Calculated properties

Within PBEsol, the band of the Hf-O stretch of OH bonded to Hf (the higher in wavenumber of 2 such; one mode per cell) at the reacting site after the step O-HfCl2(OH)* + H2O → O-HfCl(OH)2* + HCl (earlier: HfCl4 binds at O-H and loses Cl as HCl, then H2O replaces the grafted group's Cl with OH, releasing HCl) on low-cristobalite SiO2(101) (single-silanol coverage: 4.9 nm⁻²) (1.6 nm² per periodic cell) (remark: not checked against measurements; the product may have lower forms; less sure, as it couples to atoms that were held) is found to have an integrated IR absorption intensity per cell, polarised along the surface normal of 5.4 km/mol.